1. Co in place of Ti at the interface of TiC(111) on 4H-SiC(0001), 3.05×10¹⁴ per cm²: HSE (remark: a lone dopant may differ; an idealized interface; the same calculation in r2SCAN failed its lab check on Si and Ge) bulk-to-interface segregation energy ΔE_seg (TiC bulk reference) -1.82 eV, change in n-type Schottky barrier height (doped − undoped) -0.33 eV